First-principles data

| Crystal | Space group | System | Theory | Remark | Result |
|---|---|---|---|---|---|
| ordered Ge$_{0.2}$Si$_{0.8}$C | R3m | - | r2SCAN | - | electron effective mass 0.30 m_e |
| Ba$_2$Se$_3$ | Cmc2$_1$ | - | PBEsol | - | calculated band gap 1.22 eV |
| SrIrSi | P4/nmm | - | r2SCAN | - | lattice constant a 4.096 Å; lattice constant c 8.805 Å; density 6.921 g/cm³; mean distance to the nearest neighbour 2.673 Å |
| TaMo | Cmmm | - | LDA | - | volume 16.0 Å³/atom |
| Li$_4$TiS$_4$ | I-42m | - | r2SCAN | - | formation energy -1.52 eV/atom |
| Fe$_7$Al$_2$ | P-3m1 | +1.2% biaxial strain in the (0001) plane | r2SCAN-L | - | volume 12.1 Å³/atom |
| sodium tin bromide | Cmc21, orthorhombic | (010) plane strained biaxially by +1.5%, remaining dimensions unchanged | LC-ωPBE | - | calculated smallest direct gap 7.611 eV |
| Zr3MoW2Si3 | Amm2 | - | optPBE-vdW | - | density of states within about 0.2 eV of the Fermi level 1.047 states/eV per atom |
| Zr$_2$Pt$_2$GaSb | I-42d | at 1 GPa | PET-MAD-S 1.6 (machine-learned potential) | without LO-TO splitting | highest zone-center phonon 226 cm-1 |
| LuInV$_2$O$_8$ | I-4 | - | r2SCAN | without LO-TO splitting | highest zone-center phonon 836 cm-1 |
| CuCdAlS$_3$ | Cm | - | r2SCAN | - | formation energy -0.91 eV/atom |
| HfSnS4 | P3m1 | +4.5% uniaxial strain along [1-100] | GLLB-SC | - | calculated band gap 2.12 eV |
| Mg$_3$Sc$_2$Os | P4/mmm | - | vdW-DF3-opt1 | - | volume 20.6 Å³/atom |
| Cd2SnSiAs4 | I-42m | +1.2% uniaxial strain along [100] | PBEsol | without LO-TO splitting | highest zone-center phonon 381 cm-1 |
| ordered InSi$_{0.5}$Ge$_{0.5}$S$_3$ | Cm | - | SG4 | - | electron effective mass 0.39 m_e |
| ordered CrSe$_{1.25}$S$_{0.75}$ | Cm | - | rVV10+U | - | electron effective mass 1.27 m_e |